| Crystal | Symmetry | Case | Theory | Remark | Result |
|---|---|---|---|---|---|
| a-HfO2/a-Al2O3 stack | - | O atom (bonded to 3 Al at 1.73 to 1.94 Å; 3.7 Å from the defect's centre; 3.7 Å into the amorphous Al2O3 from the interface) at interstitial H (charge -1; 4.7 Å into the amorphous Al2O3 from the interface) in a stack | r²SCAN ΔSCF on HSE06 geometries | atoms' shifts narrowly missed their lab check; one small model of the interface; not converged with the cell's size | core-level O 1s binding-energy shift (relative to the same atom without the defect) -0.45 eV |
| ZrSiO4 with an amorphous structure | - | reaction Zr-O + NH3 → Zr-NH2 + H-O of one molecule with one Zr-O bond, at one 1.99 Å bond picked as typical, with the attacked Zr bonded to 6 O, and the leaving O to 3 Zr at angles of 107° and 119° to the bond | r²SCAN+rVV10 | this method missed its lab check on reaction energies; a learned potential made the glass; other bonds change too; the search is unsure in glasses with a metal; the attacked bond doesn't fully break | reaction energy (from the free gas and the empty glass, negative if favourable) 1.01 eV |
| reaction Ru(EtCp)(dmpd)* → Ru(dmpd)* + (EtCp)* on Ru(0001) precovered with 7.5 NH per nm² | - | 1.59 nm² cell, dmpd: 2,4-dimethylpentadienyl | rev-vdW-DF2 | the layer has a lower arrangement that the search missed; DFT didn't follow the whole path | Ru-C distance in the transition state (breaking bond) 2.97 Å; magnitude of the transition state's imaginary frequency (rigid slab) 46 cm-1; net Bader charge on the adsorbate in the transition state -0.47 e; zero-point correction to the forward barrier -0.20 eV |
| amorphous In-Ga-Zn oxide (In:Ga:Zn = 1:4:1) | - | O atom (neighbours Ga at 1.85 Å (which has 4 O), Zn at 2.01 Å (4 O), In at 2.13 Å (6 O), Zn at 2.28 Å (4 O)), defect-free, quenched sample 1, 1 eV broadening, energy scale calibrated to ZnO's measured peak | r²SCAN with half a core hole | such values missed their lab check; a learned potential made the glass | onset of the O K-edge absorption (where the cross-section reaches 0.25 Mb) 532.20 eV; centroid of the O K-edge absorption (over 528 to 548 eV) 538.95 eV; peak energy of the O K-edge absorption (1st of 4 peaks) 534.6 eV; peak energy of the O K-edge absorption (2nd of 4 peaks) 536.1 eV; peak energy of the O K-edge absorption (3rd of 4 peaks) 540.0 eV; peak energy of the O K-edge absorption (4th of 4 peaks) 543.7 eV |
| WS2 | - | recoiling W atom, 2H polytype, bonded to 6 S, 150-atom cell at 0 K, at r2SCAN+rVV10's lattice, kicked along [-0.32 1 -0.68 -0.47], 16° from pointing at a bonded neighbour, on a line that passes 0.7 Å from the S atom 2.3 Å ahead, one trajectory after a recoil of 18.8 eV | r²SCAN molecular dynamics | - | kinetic energy of the struck atom (at 10.43 fs) 15.73 eV; kinetic energy of the struck atom (at 13.2 fs) 14.00 eV; kinetic energy of the struck atom (at 19.3 fs) 10.02 eV; kinetic energy of the struck atom (at 28.46 fs) 6.52 eV; kinetic energy of the struck atom (at 42.08 fs) 5.16 eV; kinetic energy of the struck atom (at 62.05 fs) 5.20 eV |
| Pca21 Hf0.5Zr0.5O2 with Se replacing 1.56% of the anions | - | stress-free, one quasi-random Hf16Zr16O63Se cell, single domain, axis 1 the long one and 3 along the polarization as counted from fluorite | HSE06 | not checked against measurements | piezoelectric constant d33 -1.7 pm/V; piezoelectric constant d31 -4.1 pm/V; piezoelectric constant d32 -1.7 pm/V; piezoelectric constant d15 -2.7 pm/V; piezoelectric constant d24 6.6 pm/V; piezoelectric constant d33,f of a clamped film (along c) -3.40 pm/V |
| diamond-cubic Ge | Fd-3m, #227 | O_i–S_Ge pair, at the measured lattice, charge +1, spin 1/2, about C1 symmetry, nucleus: Ge with 4 Ge at 2.44 to 2.45 Å, 6.08 Å from the atom with the most spin | r²SCAN on HSE06 geometries | - | net spin on the atom (in its Voronoi cell) 0.023 electrons |
| In in place of one Si atom in the top plane of the Si/Ti-terminated Ti5Si3(0001) surface | - | In relaxes off the site | RPBE on rescaled rev-vdW-DF2 geometries | the same calculation in rev-vdW-DF2 missed its lab check on pure metals | substitution energy (In taken from gaseous InH3 minus 3/2 H2, Si returned to solid Si) -0.56 eV |
| antiferrodistortive SrTiO3 | - | Mo_Ti, charge +1, spin 1/2, about C1 symmetry, nucleus: Ti with 6 O at 1.89 to 2.02 Å, 3.92 Å from the atom with the most spin | HSE06 | some of the distortion may be the host's own | net spin on the atom (in its Voronoi cell) 0.022 electrons; net d spin on the atom (in its PAW sphere) 0.022 electrons |
| Mo2C | Pbcn, #60 | O_i, most stable site, O next to 4 Mo, host C displaced off the lattice sites, O taken from O2 gas | r2SCAN | not checked against measurements; the lowest interstitial has a host atom off its site, which may take a high barrier to reach; in the undisturbed crystal it would dissolve less, bind to vacancies more strongly and perhaps move faster | solution energy (without zero-point energy) -0.47 eV; solution energy (with zero-point energy) -0.41 eV |
| SiH3CH3 on Ni/Si-terminated NiSi(111) + 1.3 iPr-amd/nm² precoverage | - | 1.54 nm² cell, iPr-amd: N,N'-diisopropylacetamidinate | r²SCAN+rVV10//rev-vdW-DF2 | the same calculation in rev-vdW-DF2 missed its lab check on clean surfaces; an adsorbed state may be short-lived; the clean surface's cell may differ in width | change in adsorption energy from the clean surface (positive if weaker) -0.03 eV |
| α-SnO | - | Si_i | r²SCAN+rVV10 | - | Bader charge of the Si atom (defect charge +2) 2.61 e |
| an extra Rh atom in amorphous TiSi2O6 | - | charge +2, Fermi level at mid-gap, mean over cells' lowest sites | r²SCAN+rVV10 on r²SCAN geometries | not checked against measurements; a learned potential made the glass | solution energy (against bulk Rh) 2.29 eV; solution energy (against a free Rh atom) -3.49 eV |
| interstitial B at the Σ11 (113)[1-10] symmetric tilt grain boundary in fluorite CoSi2 | - | one solute atom per 0.94 nm² | PBEsol | not checked against measurements; it's nearly two separate defects in one place | segregation energy from its most stable form, which pushes one Co off its site into an interstice, in bulk CoSi2 (negative if bound) (most stable site) 0.00 eV |
| wurtzite AlN | P63mc, #186 | V_N–Be_Al pair, net spin 0 μB at charge +2 and 1 μB at charge +1 | DD-r²SCAN | such values missed their lab check | relaxation energy (charge +2, from the geometry of charge +1) 1.34 eV; Huang Rhys factor (charge +2, from the geometry of charge +1) 35; effective phonon energy (charge +2, along the +2/+1 configuration coordinate) 34 meV; relaxation energy (charge +1, from the geometry of charge +2) 1.36 eV; Huang Rhys factor (charge +1, from the geometry of charge +2) 34; effective phonon energy (charge +1, along the +2/+1 configuration coordinate) 36 meV |
| the reactant complex of the gas-phase ligand exchange Al(CH3)2Cl + Al(N(CH3)2)3 → Al(N(CH3)2)(CH3)Cl + Al(N(CH3)2)2(CH3) | - | singlet | ωB97X-D3(BJ) | - | Al-C distance (bond that the reaction breaks) 1.95 Å; Al-C Mayer bond order (bond that the reaction breaks) 1.17; Al-N distance (bond that the reaction breaks) 1.95 Å; Al-N Mayer bond order (bond that the reaction breaks) 0.67; Al-N distance (bond that the reaction forms) 1.95 Å; Al-N Mayer bond order (bond that the reaction forms) 0.65 |
| Si(100)-(2×1), with one H on each dimer atom, then modified (H replaced by I: 1.7 per nm²) | - | recoil ejection of SiI from the surface, kick along the outward normal to the group SiI as a whole, which has 3 Si-Si bonds to the surface and whose Si lies 2.28 Å below the highest atom, 1.18 nm² cell at 0 K | r²SCAN+rVV10 on r²SCAN geometries | the same calculation in r2SCAN missed its lab check on differences between elements' cohesive energies | frozen-atom removal energy (to take neutral SiI far away with every atom frozen) 6.70 eV |
| co-substituted antipolar Pbca-Hf0.5Zr0.5O2 with Al at a cation fraction of 6.25% and H at an anion fraction of 3.12% | - | stress-free, one quasi-random Hf15Zr15Al2O62H2 cell | LDA | not checked against measurements | energy relative to the polar Pca21 phase -5.6 meV per formula unit |
| orthorhombic antipolar HfO2 (space group No. 61, Pbca) containing titanium on 6.25% of its cation sites | - | clamped to the polar phase's (001) plane at +1% biaxial strain, in its own lowest orientation, one quasi-random Hf30Ti2O64 cell | r²SCAN+rVV10 | - | volume per cation site 32.87 Å³; mean in-plane stress (positive if tensile) 3.8 GPa |
| 2H-phase WSe2 (P63/mmc) with 6.25% substitution of Br for Se (dopant density 2.0×10²¹ cm⁻³) | - | bulk layered crystal, periodic array of neutral dopants, at the undoped r2SCAN+rVV10 lattice, no spin-orbit coupling | LAK on r²SCAN+rVV10 geometries | the same calculation in HSE06 missed its lab check; the band is ill-defined at some k-points; the mass is rough, as the band is strongly mixed; the sampled k-points may miss some valleys | optical effective mass of the electrons 0.709 m_e; unscreened plasma energy 1.98 eV |
| vapor-phase conversion of NbBr5 and SiH2I2 into NbBr4I and SiH2BrI by exchange of ligands | - | - | PW6B95-D3(BJ)//ωB97X-D3(BJ) | not checked against measurements | reaction enthalpy at 298 K -4.2 kJ/mol |
| ordered Hf0.5Zr0.5O2 | Pc, #7 | H_i–Ta_Hf pair, an ordered alloy, in its lowest form at each charge | HSE06 | not checked against measurements | relaxation volume (charge 0) -1.4 Å³; slope of the formation energy with tensile biaxial strain in the (001) plane (charge 0) 25 meV/%; slope of the formation energy with tensile strain under uniaxial stress along [100] (charge 0) 26 meV/% |
| H-capped Si0.5Ge0.5(100)-(2×1) surface (one H per dimer atom) in which 4.9 H per nm² have been exchanged for F | - | recoil ejection of Ge from the surface, kick along the outward normal to the Ge atom, which has 2 Ge-Si and 1 Ge-Ge bonds to the surface and lies 2.62 Å below the highest atom, 1.22 nm² cell at 0 K, one trajectory after a recoil of 7.486 eV | r²SCAN molecular dynamics | - | force pulling the Ge back (at 136.3 fs) 0.57 eV/Å; force pulling the Ge back (at 173.8 fs) 0.39 eV/Å; force pulling the Ge back (at 217.3 fs) 0.21 eV/Å |
| free-standing (101) slab of polar orthorhombic (Pca21) ZrO2 with 8 cation layers | - | polar axis c, with 2 × (F⁻ added on the positive face and O replaced by F on the negative face) per 37 Å² cell | r²SCAN+rVV10 | not checked against measurements; includes the effect of the field from its faces' net charge; the bare film is only metastable | energy change from the bare film (per pair of charges put on the faces, taking up HF and giving off H2O, negative if favorable) -3.252 eV |